| crystal | symmetry | system | theory | remark | result |
|---|---|---|---|---|---|
| the aqueous cleavage of the Si-O bond of Si((CH2)3NH2)(OH)2-OSiH3 (a cluster model of a low-k film or a silane's monolayer) by acid hydrolysis with H3O⁺ | - | 3 further explicit waters, etchant at 1 mol/L, associative path | ωB97M-V/SMD//B3LYP-D4 | this method missed its lab check | electronic energy of the reactant complex relative to the isolated reactants -110.3 kJ mol⁻¹; first-intermediate (adduct) electronic energy relative to the free reactants -58.2 kJ mol⁻¹; TS2 electronic energy (H transfer, vs. free reactants) -19.9 kJ mol⁻¹; ΔE<sub>elec</sub> of INT2 (adduct) vs. separated reactants -31.2 kJ mol⁻¹; relative electronic energy of TS3 (Si–O scission with H transfer, separated reactants = 0) -30.1 kJ mol⁻¹; electronic energy change from the isolated reactants to the product complex -91.4 kJ mol⁻¹ |
| amorphous Ga<sub>2</sub>O<sub>3</sub> | - | O atom (bonded to 3 Ga; 3.56 Å from the defect) at interstitial H (charge +1; as a hydroxyl; nearest metals Ga at 2.5 Å, Ga at 2.5 Å, Ga at 2.7 Å, Ga at 2.9 Å and Ga at 3.1 Å) | HSE06 on r²SCAN geometries | such values missed their lab check; a learned potential made the glass | ¹⁷O C_Q 4.19 MHz |
| V segregant at the Σ11 (113)[1-10] STGB in fcc Rh | - | substituting for Rh 1.3 Å from the boundary plane, one solute atom per 0.84 nm² | r²SCAN | this method missed its lab check | ΔE<sub>seg</sub> (bulk Rh substitutional reference, negative = exothermic segregation) -0.04 eV |
| 4H-SiC | P63mc | vacancy of Si next to interstitial F, on the quasi-cubic site of Si, net spin 2 μB at charge -1 and 1 μB at charge -2 | HSE | the spin is unsure; such barriers missed their lab check, and real ones can be far lower | Marcus activation energy for electron capture by the defect in charge state -1 0.05 eV |
| diamond (carbon) | - | Pd at a substitutional site, charge -1, spin 3/2, about Td symmetry | HSE | - | N↑ − N↓ summed over all C atoms 2.13 electrons; N↑ − N↓ summed over all Pd atoms 0.87 electrons |
| reaction Al(N(CH3)2)3* → Al(N(CH3)2)2* + N(CH3)2* on Al-terminated θ-CuAl2(001) precovered with 3.3 (Cp) per nm² | - | 1.83 nm² cell | r²SCAN+rVV10//rev-vdW-DF2 | the same calculation in rev-vdW-DF2 missed its lab check on clean surfaces' barriers; the surface itself rearranges; the layer rearranges into a higher form than its reference, and a lower one may exist; the search may have missed a lower arrangement of the layer | reaction barrier measured from the adsorbed reactant 1.88 eV; transition-state energy relative to the gas-phase reactant 0.90 eV |
| amorphous In-Ga-Zn oxide (In:Ga:Zn = 2:3:1) | - | O atom (bonded to 2 In and 1 Ga; 1.80 Å from the defect) at interstitial H (charge +1; as a hydroxyl; nearest metals Ga at 2.5 Å, In at 2.7 Å, In at 2.9 Å, Zn at 3.1 Å and Ga at 3.1 Å) | r²SCAN | not checked against measurements; a learned potential made the glass; without the cell's charged background, about 0.2 eV higher per unit of positive charge; with the core hole its sign may differ | initial-state contribution to the O 1s binding energy shift from the average over O atoms in the defect-free film 0.29 eV; initial-state O 1s core-level binding energy shift relative to the same atom in the defect-free structure 0.43 eV |
| the reaction H2* → 2 H* on Ru(0001) precovered with 11.8 F per nm² | - | 1.02 nm² cell | rev-vdW-DF2 | this method missed its lab check on clean surfaces' barriers | reaction barrier measured from the adsorbed reactant 0.57 eV; transition-state energy relative to the separately adsorbed products 0.67 eV; transition-state energy relative to the gas-phase reactant 0.51 eV |
| OH⁻-induced Ge-H bond rupture in the GeH<sub>2</sub>(SiH<sub>3</sub>)-H cluster of SiGe, with N(CH<sub>3</sub>)<sub>4</sub>⁺, in water | - | 3 further explicit waters, etchant at 1 mol/L, its parts already together, direct path with no adduct | PBE0-D3(BJ)/SMD//B3LYP-D4 | this method missed its lab check; in ωB97M-V/SMD it lies below a neighboring minimum, so is no barrier from that side | relative Gibbs energy of TS2 (hydrogen transfer, 25 °C, separated reactants as zero) 99.4 kJ mol⁻¹ |
| aqueous Si-O scission with OH⁻ as the etching species (Si(OH)F<sub>2</sub>-OSiH<sub>3</sub> cluster for SiO<sub>2</sub>) | - | 4 further explicit waters, etchant at 1 mol/L, associative path | ωB97M-V/SMD//B3LYP-D4 | this method missed its lab check | electronic energy change from the isolated reactants to the product complex -102.9 kJ mol⁻¹ |
| additional copper atom in the amorphous Y<sub>2</sub>Si<sub>2</sub>O<sub>7</sub> matrix | - | charge +1, mean over cells | r²SCAN | a learned potential made the glass | deformation energy of the glass at the diffusion transition state 0.84 eV |
| c-boron nitride | - | Co on the B site, net spin 2 μB at charge 0 and 3 μB at charge -1 | r²SCAN | from an extrapolated curve; such barriers missed their lab check, and real ones can be far lower | ΔE<sub>b</sub> for hole capture, q = -1 (classical, from potential energy curves along the configuration coordinate) 1.35 eV |
| SiH<sub>2</sub>CH<sub>3</sub>* dissociation to SiHCH<sub>3</sub>* + H* on the Ti<sub>5</sub>Si<sub>3</sub>(0001) surface exposing both Si and Ti | - | - | rev-vdW-DF2 | this method missed its lab check; the program warned about an electronic state | reaction barrier measured from the adsorbed reactant 0.66 eV |
| α-quartz SiO2(10-10) with 7.6 vicinal silanols per nm², after adsorbing 4.6 HF per nm² | - | removal of one surface atom as H2O(g), 1.31 nm² cell | r²SCAN+rVV10 | not checked against measurements; an upper bound | removal energy at the easiest site found, with any ligands taken from the surface 0.48 eV |
| ditantalum nitride | #162 | interstitial B, most stable site, B taken from α-rhombohedral B | PBEsol on rescaled r²SCAN geometries | not checked against measurements; the lowest interstitial has a host atom off its site, which may take a high barrier to reach; in the undisturbed crystal it would dissolve less, bind to vacancies more strongly and perhaps move faster | solution energy without ZPE correction 0.20 eV |
| HF on the Si-terminated (10-12) surface of NbSi<sub>2</sub> precovered with 16.3 F/nm² | - | 1.53 nm² cell | rev-vdW-DF2 | the surface itself rearranges; the layer has a lower arrangement that the search missed; may include a further rebuilding of the surface | F–H bond distance in the adsorbate 0.94 Å |
| O-site N in amorphous Ga-Zn mixed oxide ([Ga]:[Zn] = 1:2) | - | at an O site originally bonded to Ga at 1.77 Å, Zn at 1.90 Å, Zn at 1.96 Å | DD-PBE0 | a learned potential made the glass; not checked against measurements, and a related check on crystals missed; one site in one model | O vacancy filling energy relative to ½N<sub>2</sub> (q = 0 empty, q = -1 filled, E<sub>F</sub> at the CBM, negative if exothermic) 0.00 eV; O vacancy filling energy relative to ½N<sub>2</sub> (q = +2 empty, q = -1 filled, E<sub>F</sub> at the CBM, negative if exothermic) -2.62 eV |
| a single Au adatom at an A step (with a square microfacet) of Ag(111) | - | - | transition-state theory on PBEsol with r²SCAN+rVV10's prefactor | the same calculation in r2SCAN+rVV10 missed its lab check on barriers | terrace diffusion hop rate per path at 25 °C 3.6e+10 s⁻¹ |
| Rh(001)/Pca2_1-Hf<sub>0.5</sub>Zr<sub>0.5</sub>O<sub>2</sub>(001)/Rh(001) junction in short circuit | - | 8 cation planes thick, ordered alloy, fcc Rh strained to fit the film, abrupt single-domain model, polarization counted from cubic fluorite | self-consistent HSE06 on r²SCAN+rVV10 geometries | the same calculation in HSE06 missed its lab check; the electrode is strained by up to 6.2%; an electrode reconstructed; a hybrid is unreliable in the metal | electron Schottky barrier height with polarization pointing away from the interface 2.65 eV; electron SBH at the interface on the head side of the polarization vector 3.34 eV; Φ<sub>p</sub> (P pointing away from the interface) 3.12 eV; hole barrier height for polarization directed toward the interface 2.42 eV |
| gas-phase protolysis Rh(MeCp)(chd) + HI → Rh(chd)I + MeCpH | - | MeCpH: 1-methylcyclopentadiene, chd: 1,3-cyclohexadiene | transition-state theory with Eckart tunneling on PBE0-D3(BJ)//ωB97X-D3(BJ) | the same calculation in ωB97M-V missed its lab check on rates | base-10 logarithm of the limiting high-pressure rate constant k<sub>∞</sub> in cm³ molecule⁻¹ s⁻¹ at 100 °C -18.8; base-10 logarithm of the limiting high-pressure rate constant k<sub>∞</sub> in cm³ molecule⁻¹ s⁻¹ at 200 °C -17.8; base-10 logarithm of the limiting high-pressure rate constant k<sub>∞</sub> in cm³ molecule⁻¹ s⁻¹ at 300 °C -17.0; base-10 logarithm of the limiting high-pressure rate constant k<sub>∞</sub> in cm³ molecule⁻¹ s⁻¹ at 400 °C -16.5 |
| interstitial H near the interface of pseudomorphic Ge on Si(001) | - | 0.0 Å into the Si from interface 1, bonded to 1 Ge + 1 Si at charge +1, bonded to 1 Si at charge -1 | TASK | one site in one model; one charge is only metastable; the same calculation in HSE06 missed its lab check | Fermi energy relative to the Ge VBM at which charge states +1 and -1 are equally stable -0.19 eV; Fermi energy relative to the Ge VBM at which charge states 0 and -1 are equally stable -0.39 eV |
| gas-phase ion-pair formation e⁻ + MgCp(CF3) → Mg(CF3)⁺ + Cp⁻ + e⁻ | - | - | r²SCAN-D4//ωB97X-D3(BJ) | not checked against measurements | thermochemical reaction threshold ΔE(0 K) 9.35 eV |
| substitutional Zn on the Ta site in amorphous Ta<sub>75</sub>Si<sub>25</sub> | - | mean over sites | r²SCAN | not checked against measurements; a learned potential made the glass | substitution energy relative to bulk Zn and bulk Ta 0.49 eV |
| amorphous Ga-Zn oxide (Ga:Zn = 2:1) | - | O atom (bonded to 3 Ga; 3.69 Å from the defect) (the lower in coupling of 2 such) at interstitial H (charge +1; as a hydroxyl; nearest metals Zn at 2.3 Å, Ga at 2.4 Å, Zn at 2.5 Å, Ga at 2.7 Å and Ga at 3.2 Å) | r²SCAN | such values missed their lab check; a learned potential made the glass; includes a lasting rearrangement of the glass | ¹⁷O C_Q 4.94 MHz; EFG tensor asymmetry 0.09 |
| layered hexagonal (held flat) AlN with Zn on 16.7% of the cation sites and Hf on 16.7% of the cation sites | - | clamped to the wurtzite phase's (0001) plane at -2% biaxial strain, one quasi-random Al32Zn8Hf8N48 cell | HSE06 on r²SCAN+rVV10 geometries | not checked against measurements | energy relative to the wurtzite film 457.7 meV per formula unit |
| adsorbate-free monoclinic HfO<sub>2</sub>(001) surface | - | ordered monolayer of the phosphonic acid C7H9O3P (R-PO(OH)2 → RPO3H* + H*, R = benzyl, H* on a surface anion), 2.53 molecules per nm², 2 per cell | BEEF-vdW on rev-vdW-DF2 geometries | this kind of calculation missed its lab check; such changes were mostly too negative; the surface may rebuild to a lower form; protons moved, so the layer isn't quite the equation's product; includes a rearrangement of the surface | coating-induced vacuum level shift without band bending -1.76 eV |
| I-terminated Si(100)-(2×1), one I per dimer atom | - | etch step (*Si)2(*SiI)SiI + I(g) → Si-I-Si, with the radical bridging the two atoms whose bond has parted (I• breaking the Si-Si back bond), 1.18 nm² cell | HSE06-D3(BJ)//r²SCAN+rVV10 | not checked against measurements; includes the strain of a crowded layer; other bonds change too; the product isn't quite the equation's; without the halogen atom's spin-orbit coupling | ΔE (separated reactants → product, best site) 0.54 eV |
| an extra F atom in amorphous Ta4N | - | mean over cells, without zero-point energy | RPBE on rescaled r²SCAN geometries | not checked against measurements; a most stable site has a host atom moved to another place, and a lower one may have been missed; a learned potential made the glass | solution energy per atom at the most stable site relative to F<sub>2</sub> gas -2.65 eV |
| Si<sub>3</sub>H<sub>8</sub>* + I* → SiH<sub>3</sub>SiH<sub>2</sub>SiH<sub>2</sub>* + HI* on Si-terminated tetragonal MoSi<sub>2</sub>(112) at a precoverage of 5.6 I/nm² | - | 1.24 nm² cell | optB88-vdW//rev-vdW-DF2 | not checked against measurements; the surface itself rearranges; the layer rearranges into a higher form than its reference, and a lower one may exist; the search may have missed a lower arrangement of the layer | reaction energy E<sub>rxn</sub>, non-interacting separate adsorbates 0.56 eV |
| diamond-cubic germanium | #227 | As at a substitutional site next to Bi at a substitutional site, at the measured lattice, charge 0, atom: Ge with 1 As at 2.44 Å and 3 Ge at 2.45 to 2.46 Å, 2.4 Å from the defect | HSE06 ΔSCF on r²SCAN geometries | such values missed their lab check; one k-point can split like atoms by about 0.3 eV | ΔBE(Ge 2p) vs. defect-free bulk 0.06 eV |
| isolated Ni adatom at the B-type step (triangular microfacet) on Al(111) | - | - | transition-state theory on PBEsol with r²SCAN+rVV10's prefactor | the same calculation in r2SCAN+rVV10 missed its lab check on barriers; the adatom is metastable, as it's lower once it enters or rearranges the surface | jump rate per path over the step edge to the lower terrace at 25 °C 160000 s⁻¹; jump rate per path over the step edge to the lower terrace at 100 °C 4.8e+06 s⁻¹; jump rate per path over the step edge to the lower terrace at 250 °C 2.3e+08 s⁻¹; jump rate per path over the step edge to the lower terrace at 400 °C 1.9e+09 s⁻¹ |
| the reactant complex of the gas-phase ligand exchange Ti(CH3)Cl3 + SiH3N(CH3)2 → Ti(N(CH3)2)Cl3 + SiH3CH3 | - | singlet | PBE0-D3(BJ)//ωB97X-D3(BJ) | not checked against measurements | 298 K enthalpy referenced to the isolated reactants -33.9 kJ mol⁻¹ |